{"compound": "molybdenum (Mo)", "space_group": "Im-3m, #229", "system": "freestanding [111]-oriented nanowire, 0.6 nm in diameter,, 5 atoms per repeat", "method": "PBEsol + non-self-consistent spin-orbit coupling on rescaled r²SCAN geometries", "density of states at the Fermi level [states/(eV atom)]": 0.942}
{"compound": "bare Cu(111)", "system": "reaction PhPO3H2 → C6H6O3P* + H* (by O-H scission; PhPO3H2 = phenylphosphonic acid), 0.88 nm² cell", "method": "rev-vdW-DF2//r²SCAN+rVV10", "remark": "not checked against measurements", "reaction energy (from the separated reactants to the adsorbed products) [eV]": -1.36}
{"compound": "amorphous mixed oxide of indium, gallium and zinc in the atomic proportions 2:1:2", "system": "O atom (bonded to 1 Ga and 2 Zn; 3.64 Å from the defect) at interstitial H (charge +1; as a hydroxyl; nearest metals Ga at 2.4 Å, In at 2.4 Å, In at 2.7 Å, Zn at 2.8 Å and Zn at 3.0 Å)", "method": "r²SCAN", "remark": "such values missed their lab check; a learned potential made the glass", "quadrupole coupling C_Q of ¹⁷O [MHz]": 5.03, "field-gradient asymmetry η": 0.36}
{"compound": "bare TiN(100) versus amorphous SiO2 with 4.1 OH per nm²", "system": "initial uptake of RuO4 after the inhibitor benzenethiol (100 Pa; a layer with a one-molecule gap in each cell wherever it stays), precursor at 10 Pa", "method": "transition-state theory on optB88-vdW//r²SCAN+rVV10 (no better than guessing on published processes)", "remark": "r2SCAN+rVV10 missed its lab check on sticking probabilities; first steps on ideal surfaces, not a film's selectivity; one patch of a glass that a learned potential made; the limits are for a further step that takes 1 s or no time; the slab has a lower form; this approach missed its lab check on selectivity; uptake on TiN(100) is rough", "lower limit of log10 of the uptake rate on TiN(100) over that on SiO2 (150 °C)": 10.1, "lower limit of log10 of the uptake rate on TiN(100) over that on SiO2 (250 °C)": 9.0, "lower limit of log10 of the uptake rate on TiN(100) over that on SiO2 (350 °C)": 8.2, "upper limit of log10 of the uptake rate on TiN(100) over that on SiO2 (150 °C)": 22.2, "upper limit of log10 of the uptake rate on TiN(100) over that on SiO2 (250 °C)": 21.1, "upper limit of log10 of the uptake rate on TiN(100) over that on SiO2 (350 °C)": 20.3}
{"compound": "L12 ScIr3", "space_group": "Pm-3m", "method": "r²SCAN+SOC", "remark": "not checked against measurements", "ballistic conductance per area (across the (001) plane) [×10¹⁵ S/m²]": 1.06, "ballistic conductance per area (across the (110) plane) [×10¹⁵ S/m²]": 1.07, "ballistic conductance per area (across the (111) plane) [×10¹⁵ S/m²]": 1.07, "ballistic conductance per area (mean over all planes) [×10¹⁵ S/m²]": 1.07}
{"compound": "non-crystalline SiO2 with 4.1 surface OH groups per square nanometer", "system": "reaction O-H* + Ru(EtCp)2 → O-Ru(EtCp)* + EtCpH (Ru(EtCp)2 = bis(ethylcyclopentadienyl)ruthenium) at a full inhibitor layer of (diethylamino)trimethylsilane (bound by SiMe3(NEt2) + H* → SiC3H9* + C4H11N; 2.8 per nm²), less one molecule per cell,, 1.45 nm² cell, gas at 10 Pa", "method": "transition-state theory on r²SCAN+rVV10", "remark": "not checked against measurements; one patch of a glass that a learned potential made; the slab has a lower form; with estimated vibrations", "Arrhenius activation energy of the reaction from the adsorbed state (250 °C) [eV]": 2.34, "log10 of the prefactor of the reaction from the adsorbed state in s⁻¹ (250 °C)": 11.1, "log10 of the rate constant of the reaction from the adsorbed state in s⁻¹ (250 °C)": -11.5, "log10 of the reverse rate constant in s⁻¹ (250 °C)": 5.6, "Arrhenius activation energy of desorption of the gaseous product (250 °C) [eV]": 1.14, "log10 of the prefactor of desorption of the gaseous product in s⁻¹ (250 °C)": 17.7}
{"compound": "reaction Ru(acac)2(CO)2* → Ru(CH3C(O)CHC(CH2)O)(acac)(CO)2* + H* on Ru(0001) precovered with 7.5 H per nm²", "system": "1.59 nm² cell, acac: acetylacetonate", "method": "harmonic transition-state theory on rev-vdW-DF2", "remark": "this method missed its lab check on clean surfaces' barriers; any barrier to entering the layer is left out; may be too fast, as any rise to the separated fragments isn't counted", "log10 of the reaction probability per collision from the gas (300 °C, if the layer doesn't block it)": 0.0}
{"compound": "clean Si(111)-2×2 with adatoms", "system": "band of the rock of SiH2 bonded to C and Si (mixed with the motion of the slab's own bonds; one mode per cell) at the reacting site after the step SiH3CH3(g) → SiH2CH3* + H* (at an adatom and the nearest rest atom (bare Si and bare Si)), 1.5 nm² cell", "method": "PBEsol", "remark": "not checked against measurements; the product may have lower forms", "infrared intensity (per cell, field normal to the surface) [km/mol]": 0.0}
{"compound": "CF2CCHC(CF2)OH on Al-terminated θ-CuAl2(001)", "method": "rev-vdW-DF2", "remark": "this method missed its lab check on binding energies; some starts fell apart, so it may be short-lived", "harmonic free energy of adsorption at 10 Pa (200 °C) [eV]": -1.73, "harmonic free energy of adsorption at 10 Pa (300 °C) [eV]": -1.40, "harmonic free energy of adsorption at 10 Pa (400 °C) [eV]": -1.07}
{"compound": "gas-phase reaction Bi(OEt)3 → BiH(OEt)2 + MeCHO", "method": "transition-state theory on ωB97M-V//PBE0-D3(BJ)", "remark": "not checked against measurements", "log10 of the high-pressure rate constant in s⁻¹ (200 °C)": -5.1, "log10 of the high-pressure rate constant in s⁻¹ (300 °C)": -1.9, "log10 of the high-pressure rate constant in s⁻¹ (400 °C)": 0.3}
{"compound": "Ti(NH)Br* on N/Ti-terminated TiN(100)", "method": "rev-vdW-DF2", "net Bader charge on the adsorbate [e]": -0.31, "work function change on adsorption (one adsorbate per 1.07 nm²) [eV]": 0.61, "highest harmonic wavenumber of the adsorbate [cm-1]": 3431}
{"compound": "monoclinic hafnia", "system": "interstitial Mo atom, charge +1, spin 1/2, about C1 symmetry, nucleus: O with 4 Hf at 2.14 to 2.36 Å, 2.82 Å from the atom with the most spin", "method": "PBEsol on HSE06 geometries", "isotropic ¹⁷O hyperfine coupling a [MHz]": -24.2, "axial ¹⁷O hyperfine coupling b (A∥ = a + 2b) [MHz]": -6.47, "quadrupole coupling eQVzz/h of ¹⁷O [MHz]": 0.62, "net spin on the atom (in its Voronoi cell) [electrons]": 0.055}